First-principles data

r2SCAN run on SnZn4S5 (Imm2), on the lattice of SnZn4Se5 (remark: doubtful: the cells may differ in a second way, such as a distortion that only some of them made, so their differences needn't come from the stated change; without LO-TO splitting) finished: maximum zone-center phonon frequency (no LO-TO splitting) = 288 cm^-1
r2SCAN run on orthorhombic Ti2V2CN3 (Cmmm) finished: λ_ep = 0.739, mean free path of electrons at 300 K = 2.622 nm